Formula & Space group & Case & Functional & Remark & Result \\
\hline
Al2 Cu1 & I4/mcm, tetragonal & freestanding 0.57-nm-thick (110)-oriented thin film, 5 atomic planes, both surfaces truncated at the Al plane 1.35 Å above the next Al plane, ordered array of 4.9 F adatoms per nm² on the upper surface & r²SCAN & - & separation of atomic planes 1 and 2 from the top after relaxation 1.504 Å; separation of atomic planes 2 and 3 from the top after relaxation 0.585 Å; separation of atomic planes 3 and 4 from the top after relaxation 0.915 Å \\
Ir & Fm-3m & free-standing 1.11 nm thick (111) film, 5 atomic layers & r²SCAN & - & separation of atomic planes 1 and 2 from the top after relaxation 2.174 Å; separation of atomic planes 2 and 3 from the top after relaxation 2.222 Å; separation of atomic planes 3 and 4 from the top after relaxation 2.222 Å \\
Ni1 Si1 & Pnma, orthorhombic & freestanding 0.84-nm-thick (001)-oriented thin film, 12 atomic layers, Si termination top and bottom, bulk-truncated d12(Si–Ni) = 0.59 Å, ordered N adatoms (5.9 nm⁻²) on the top face only & r²SCAN & - & separation of atomic planes 1 and 2 from the top after relaxation 0.776 Å; separation of atomic planes 2 and 3 from the top after relaxation 0.640 Å; separation of atomic planes 3 and 4 from the top after relaxation 0.492 Å \\
Al1 Ru1 & Pm3̄m, cubic & freestanding 0.78-nm-thick (111)-oriented thin film, 9 atomic planes, Al termination on each side, ordered F adsorption on the top surface at 6.5 atoms nm⁻² & r²SCAN & - & separation of atomic planes 1 and 2 from the top after relaxation 0.714 Å; separation of atomic planes 2 and 3 from the top after relaxation 0.938 Å; separation of atomic planes 3 and 4 from the top after relaxation 0.825 Å \\
Si2 Ti1 & Fddd, orthorhombic & freestanding 0.41-nm-thick (010)-oriented thin film, cell axes a, b, c in order of increasing length, atomic layers: 6, termination: Si on both faces, unrelaxed outermost Si–Ti interlayer spacing: 0.72 Å & r²SCAN & partly reconstructed from the ideal cut & separation of atomic planes 1 and 2 from the top after relaxation 0.700 Å; separation of atomic planes 2 and 3 from the top after relaxation 0.538 Å; separation of atomic planes 3 and 4 from the top after relaxation 0.029 Å \\
Ru & P63/mmc & free-standing 1.07 nm thick (0001) film, 5 atomic layers, with 7.9 F atoms/nm² adsorbed in an ordered layer on the top face & r²SCAN & - & separation of atomic planes 1 and 2 from the top after relaxation 2.038 Å; separation of atomic planes 2 and 3 from the top after relaxation 2.165 Å; separation of atomic planes 3 and 4 from the top after relaxation 2.151 Å \\
Mo & Im-3m & free-standing 0.73 nm thick (111) film, 8 atomic layers & r²SCAN & - & separation of atomic planes 1 and 2 from the top after relaxation 0.756 Å; separation of atomic planes 2 and 3 from the top after relaxation 0.776 Å; separation of atomic planes 3 and 4 from the top after relaxation 0.960 Å \\
NiAl & Pm-3m & free-standing 3 nm thick (100) film, 21 atomic layers, both faces Al-terminated & r²SCAN & - & separation of atomic planes 1 and 2 from the top after relaxation 1.325 Å; separation of atomic planes 2 and 3 from the top after relaxation 1.492 Å; separation of atomic planes 3 and 4 from the top after relaxation 1.443 Å \\
Al & Fm3̄m, cubic & freestanding 0.42-nm-thick (110)-oriented thin film, 3 monolayers & r²SCAN & - & separation of atomic planes 1 and 2 from the top after relaxation 1.395 Å; separation of atomic planes 2 and 3 from the top after relaxation 1.395 Å \\
Al1 Co1 & Pm3̄m, cubic & freestanding 1.87-nm-thick (111)-oriented thin film, 23 atomic planes thick, aluminum outermost on each side & PBEsol & - & separation of atomic planes 1 and 2 from the top after relaxation 0.885 Å; separation of atomic planes 2 and 3 from the top after relaxation 0.647 Å; separation of atomic planes 3 and 4 from the top after relaxation 0.939 Å \\
Ta & Im-3m & free-standing 0.7 nm thick (110) film, 3 atomic layers & r²SCAN & - & separation of atomic planes 1 and 2 from the top after relaxation 2.256 Å; separation of atomic planes 2 and 3 from the top after relaxation 2.256 Å \\
Rh & Fm3̄m, cubic & freestanding 1.1-nm-thick (111)-oriented thin film, slab of 5 atomic layers, ordered F adlayer (8 atoms/nm²) on the top surface & r²SCAN & - & separation of atomic planes 1 and 2 from the top after relaxation 2.145 Å; separation of atomic planes 2 and 3 from the top after relaxation 2.211 Å; separation of atomic planes 3 and 4 from the top after relaxation 2.184 Å \\